formula	symmetry	case	experiment	theory	remark	E_form [eV per atom]
Al3S4	Cmmm	-	-	r2SCAN	-	-1.0
NaScO2	R-3m	-	-	RPA@r²SCAN	-	-2.9
Nb2Fe3Mo	R-3m	-	-	SevenNet-0 (machine-learned potential)	-	-0.1
C28F14S2	P-1	-	-	vdW-DF3-opt1	doubtful: it includes the strain energy of another functional's geometry	-0.5
Ir2NiSi2	P3m1	-	-	GAM	-	-0.1
OsIn3	P4_2/mnm	-	-	PET-OMAD-S (machine-learned potential)	-	0.0
Ga2AsBi	I-42d	-	-	MACE-MPA-0 (machine-learned potential)	-	-0.1
Li2TlICl2	I-42m	-	-	AM05	doubtful: it includes the strain energy of another functional's geometry	-1.3
Ca4NiSe6	R-3c	-	-	r2SCAN	-	-1.6
Fe2Pd6Au	Fmmm	ferromagnetic configuration	-	LDA	doubtful: it includes the strain energy of another functional's geometry	0.0
Re2O2BrCl3	C2	-	-	rev-vdW-DF2	-	-1.0
Si2SO3	Cc	ordered, space group P1, 54% unlike pairs	-	PBEsol	-	-2.3
InAl4N2P3	I-4m2	-	-	PBEsol	-	-0.6
Na3RhO4	I4/mmm	-	-	MACE-MPA-0 (machine-learned potential)	-	-1.2
Cs2O	Pnnm	-	Cs2O (anti-CdCl2 type, R-3m): formation enthalpy -346 kJ/mol	PBEsol	-	-1.0
In3Ga2P5	P4/mmm	-	-	PET-OMat-S (machine-learned potential)	-	0.1
Co2Pd3Ni3	Pmmm	-	-	SevenNet-l3i5 (machine-learned potential)	-	0.0
Co3Pd2Fe3	P3m1	-	-	r2SCAN	doubtful: it includes the strain energy of another functional's geometry	0.1
AgFeBr2I2	C2	-	-	PBEsol	-	-0.4
Mg2IrCuO6	R3	-	-	RPA@r²SCAN	-	-1.5
Ge5STe4	Imm2	-	-	r²SCAN+rVV10	doubtful: it includes the strain energy of another functional's geometry	-0.1
Mo2NiCo	P4/mmm	-	-	BLYP	doubtful: it includes the strain energy of another functional's geometry	0.1
CsNa2As	R3m	-	-	LDA	doubtful: it includes the strain energy of another functional's geometry	-0.4
W4GaGeC2	P-6m2	-	-	AM05	-	0.1